β-B2O3 (space group Cmc21) was studied in r²SCAN, where its volumetric mass density equals 3.10 g cm⁻³, its energy above the lowest-energy combination of other phases equals 11 meV/atom and its atomisation energy per atom equals 6.71 eV/atom. Experimentally, B2O3 (Cmc21) has a density of 3.11 g/cm³ (B2O3-II). Experimentally, B2O3 (phase not stated) has a cohesive energy of 3145.7 kJ/mol, or 6.5206 eV per atom (298 K, standard enthalpy of atomisation).

Within r²SCAN, SrMg₂N₂ (space group P-3m1) is found to have a volumetric mass density of 3.81 g cm⁻³, an energy above the lowest-energy combination of other phases of -29 meV/atom and an atomisation energy per atom of 3.84 eV/atom.

Within r²SCAN, Ni₃Pt₄Ga (space group I4/mmm) is found to have a volumetric mass density of 15.85 g cm⁻³, an energy above the lowest-energy combination of other phases of 5 meV/atom, an atomisation energy per atom of 5.23 eV/atom and a density of states at the Fermi energy of 0.73 per eV per atom.

Within r²SCAN, LaZn₁₁ (space group I4₁/amd) is found to have a volumetric mass density of 7.54 g cm⁻³, an energy above the lowest-energy combination of other phases of -2 meV/atom, an atomisation energy per atom of 1.94 eV/atom and a density of states at the Fermi energy of 0.25 per eV per atom. In the lab, LaZn11 (I41/amd) shows a density of 7.27 g/cm³ (BaCd11 type, X-ray density, X-ray powder diffraction).

Within r²SCAN, CrNi₆Cu (space group P4/mmm) is found to have a volumetric mass density of 8.98 g cm⁻³, an energy above the lowest-energy combination of other phases of 31 meV/atom, an atomisation energy per atom of 4.38 eV/atom and a density of states at the Fermi energy of 0.90 per eV per atom.

CaZrGeO5 (space group P-1) was studied in r²SCAN, where its volumetric mass density equals 4.43 g cm⁻³, its energy above the lowest-energy combination of other phases equals 13 meV/atom and its atomisation energy per atom equals 6.18 eV/atom.

InClF2 (space group Imma) was studied in r2SCAN+rVV10, where its volumetric mass density equals 4.65 g cm⁻³ and its atomisation energy per atom equals 3.76 eV/atom.

Within r2SCAN+rVV10, K2TiS3 (space group C2/c) is found to have a volumetric mass density of 2.37 g cm⁻³ and an atomisation energy per atom of 4.27 eV/atom.

Within r²SCAN, Cu₂HgSiSe₃S (space group Cm) is found to have a volumetric mass density of 5.99 g cm⁻³, an energy above the lowest-energy combination of other phases of 11 meV/atom and an atomisation energy per atom of 3.32 eV/atom.

Within r2SCAN+D4, PtS2 (space group R-3m) is found to have a volumetric mass density of 7.18 g cm⁻³ and an energy above the lowest-energy combination of other phases of 7 meV/atom. In experiments on PtS2 (hexagonal, P-3m1), the density is 7.66 g/cm³ (powder).

Co₇Ni₂ (space group P-31m) was studied in r²SCAN, where its volumetric mass density equals 9.15 g cm⁻³, its energy above the lowest-energy combination of other phases equals 32 meV/atom, its atomisation energy per atom equals 4.70 eV/atom and its density of states at the Fermi energy equals 0.89 per eV per atom.

Within r²SCAN, SmRhIn (space group P-62m) is found to have a volumetric mass density of 9.33 g cm⁻³, an energy above the lowest-energy combination of other phases of 5 meV/atom and a density of states at the Fermi energy of 0.66 per eV per atom.